Simulation summary

Ru(0001), with a quarter layer of O in hcp hollows (2×2), O atom (in ClMoO2; bonded to Mo, and to Ru of the surface) of the adsorbed product of the step MoO2Cl2 → MoO2Cl* + Cl*, coverage 0.99 per nm² / r2SCAN ΔSCF on r2SCAN+rVV10 geometries (remark: not checked against measurements; the product may have lower forms) / O 1s CLS vs. Mo-bonded O in gas-phase MoO2Cl2 (WF of the adsorbate-free surface added) -3.05 eV / initial-state contribution to the oxygen 1s chemical shift from oxygen bonded to molybdenum in MoO2Cl2 vapour, corrected by adding the adsorbate-free substrate's work function -0.12 eV / final-state effect on the O 1s core-electron binding energy shift from O bonded to Mo in gaseous MoO2Cl2, with energy scales aligned by adding the adsorbate-free surface's work function -2.93 eV
the aqueous cleavage of the Si-Si bond of SiH2(OH)-SiH3 (a cluster model of silicon) by HF, 3 further explicit waters, etchant at 1 mol/L, an alternative to the lowest path found, associative path / r2SCAN-D4/SMD//B3LYP-D4 (remark: this method missed its lab check) / Gibbs free energy barrier at 25 °C (largest rise from the reactants or any preceding minimum) 84.3 kJ/mol